DFT results

crystal  space group  method  density of states at the Fermi energy [per eV per atom]
Nb$_4$VRu$_5$  P4/mmm, tetragonal  r²SCAN  0.98
V$_{12}$MnGe$_3$  Pmmm, orthorhombic  r²SCAN  0.82
CoRuS$_4$  P2$_1$/c, monoclinic  r²SCAN  0.18
NbMn4Pt15  P4/mmm  r²SCAN  0.65
K4MgCdSn2  P-6m2  r²SCAN  0.012
CaIr$_3$Ge$_7$  R$\bar{3}$c, rhombohedral  r²SCAN  0.26
YAu$_2$Zn$_2$Ga$_2$  R$\bar{3}$m, rhombohedral  r²SCAN  0.33
Rb4Ag3F10  I4/mmm  r²SCAN  0.24
Ba$_5$CaMg$_6$  Immm, orthorhombic  r²SCAN  0.85
NbCuGa  I4/mmm, tetragonal  r²SCAN  0.41
Y3Rh2AgIn3  P-62m  r²SCAN  0.64
Ba2Ag3ZnSb4  P-4m2  r2SCAN+rVV10  0.16
Zr5Sn3O  P63/mcm  r²SCAN  0.55
La3Zr7Ir4  C2/m  r²SCAN  0.90
ScHfRh  P4/nmm, tetragonal  r²SCAN  0.60
Sc6GaS5  C2/m  r²SCAN  0.40
Pd$_2$MnGa  I4/mmm, tetragonal  r²SCAN  0.38
CsMnP$_2$S$_7$  C2, monoclinic  r2SCAN+rVV10  0.10
Ca$_2$PtGe$_3$  P6/mmm, hexagonal  r²SCAN  0.23
LaPtP  P$\bar{6}$m2, hexagonal  r²SCAN  0.40
Tb$_3$WB$_7$  Cmcm, orthorhombic  r²SCAN  0.13
Sc$_6$SiP$_2$Te$_3$  C2/m, monoclinic  r²SCAN  0.38
Ti$_5$CrCo$_6$  Cmmm, orthorhombic  r²SCAN  0.41
Hf4AlGe  P4/mcc  r²SCAN  0.62